Calculated properties

Within DFT (PBEsol), As1 Ca2 Mg1 P1 [Cmc21] is found to have an energy of formation of -1.1 eV/atom.

The (101) surface of Sc3RhCo2 [P4/mmm] (8.9 Å film) was studied in hybrid DFT (HSE06), where its calculated band gap equals 0.0 eV.

Within vdW-DF-cx, a neutral Ge-site vacancy (V_Ge) in Ge2 Nb1 Ti2 [P4/mbm] (40-atom supercell, elemental reference states) (remark: doubtful: it includes the strain energy of another functional's geometry) is found to have a defect formation energy of 3.3 eV.

the Fe4 Ni1 (10-11) surface [R-3m] (6.3 Å thick film) was studied in DFT (LDA) (remark: doubtful: it includes the strain energy of another functional's geometry), where its surface energy equals 3.1 J/m2.

Within hybrid DFT (HSE06), the As2 Sn2 Sr1 (11-20) surface [R-3m] (4.2 Å thick film) is found to have an ionization energy of 3.9 eV.

Within PET-OMat-S (machine-learned potential), Mn6 Nb7 [R-3m] is found to have a lowest optical phonon at the zone centre (negative if imaginary) of 70.76 cm⁻¹.

As measured, O3 Sr1 Ti1 (Pm-3m) has an electron affinity of 3.9 eV. Within DFT (PBEsol), the O3 Sr1 Ti1 (100) surface [P21/m] (10.8 Å thick film) is found to have an electron affinity of 2.2 eV.

Within WC, the Fe1 Pd1 Sb4 (010) surface [P21/c] (9.5 Å thick film) (remark: doubtful: it includes the strain energy of another functional's geometry) is found to have a surface energy of 0.7 J/m2.

Within HISS, a thin (100)-oriented layer of Mn1 N1 Si1 Y1 (≈7-Å-thick layer with the outermost Mn substituted by Co, indices in the ordered crystal's lattice basis) is found to have a calculated band gap of 0.0 eV.

Within HSEsol, cubic Laves phase YbRh2 is found to have a density of states within about 0.4 eV of the Fermi level of 1.388 states/eV per atom, a spin polarisation near the Fermi level of -13.93 % and a largest spin moment on one atom of 0.099 μB.

Within hybrid DFT (HSE06), Nb8 Pd1 [Fmmm] is found to have a density of states within about 0.2 eV of the Fermi level of 0.783 states/eV per atom.

Within hybrid DFT (HSE06), Cu replacing Ca (Cu_Ca) in orthorhombic CaGeO3 perovskite (sublattice concentration 1/8) is found to have a calculated gap between filled and empty levels of 2.891 eV, a net spin moment of the cell of 1 μB and a largest spin moment on one atom of 0.772 μB.

Mn1 Ni3 S4 [P-43m] was studied in DFT (r2SCAN), where its density of states within about 0.4 eV of the Fermi level equals 0.560 states/eV per atom.

the Ba1 Ca2 Mg1 (110) surface [P4/mmm] (5.5 Å thick film) was studied in WC, where its density of states within about 0.2 eV of the Fermi level equals 1.416 states/eV per atom.

Within DFT (PBEsol), the In2 N3 Sc1 (010) surface [Immm] (9.3 Å thick film) is found to have a calculated band gap of 0.7 eV.

Within DFT (LDA), Ni12 Sb3 Zn1 [P4/mmm] is found to have a density of states within about 0.4 eV of the Fermi level of 0.797 states/eV per atom.

Within DFT (r2SCAN), the I2 Rb1 Tl1 (11-20) surface [R3m] (9.8 Å thick film) is found to have an ionization energy of 5.3 eV.

Within GFN1-xTB (tight binding), Sn substituting for Ti in NiAs-type TiSe [P63/mmc] (1 in 18) is found to have a density of states within about 0.4 eV of the Fermi level of 3.673 states/eV per atom.

Within DFT (r2SCAN), V substituting for Cu in Cu [Fm-3m] (12.5% V) is found to have a density of states within about 0.4 eV of the Fermi level of 0.475 states/eV per atom, a spin polarisation near the Fermi level of 21.90 %, a net spin moment of the cell of 3.048 μB and a largest spin moment on one atom of 2.284 μB.

Fe replacing W (Fe_W) (site 1 of 2) in Mo3 P7 Ta2 W2 [P3m1] (sublattice concentration 1/8) was studied in HISS, where its density of states within about 0.4 eV of the Fermi level equals 0.249 states/eV per atom, its spin polarisation near the Fermi level equals -1.03 %, its net spin moment of the cell equals 3.13 μB and its largest spin moment on one atom equals 2.976 μB.

the Ru2 Sc1 Zr1 (110) surface [Fm-3m] (4.5 Å thick film) was studied in SevenNet-0 (machine-learned potential), where its surface energy equals 1.5 J/m2.

A sheet of Zr3Ti2S10 [C2/m] (1 layer) was studied in MS1, where its electron affinity equals 5.5 eV.

the Al5 Mn1 (10-10) surface [P-62m] (4.0 Å thick film) was studied in HSE12s (remark: doubtful: it includes the strain energy of another functional's geometry), where its surface energy equals 0.0 J/m2.

Within revTPSS, a neutral native Ga interstitial (Ga_i) in Ga1 Hf2 In4 [P4/mbm] (28-atom supercell, elemental reference states) is found to have a defect formation energy of 0.5 eV.